Calculated properties

## Mg₂SrPAs (space group P3m1, trigonal)
r2SCAN results
average volume per atom: 24.1 Å3/atom